First-principles data

otherwise H-covered Si(001) with a (2×1) reconstruction, reaction SiCl4(g) → SiCl3* + Cl* (dissociative adsorption; SiCl3 goes to the Ge atom and Cl to the Si atom) at neighbouring atoms of two dimers in one row (bare Si and bare Ge), 2.36 nm² simulation cell; r2SCAN+rVV10; transition-state interatomic distance of the Si–Ge bond made in the reaction 2.86 Å; transition-state interatomic distance of the Cl–Si bond made in the reaction 3.65 Å; transition-state interatomic distance of the Si–Cl bond broken in the reaction 2.07 Å; νi(TS), lower bound 68 cm^-1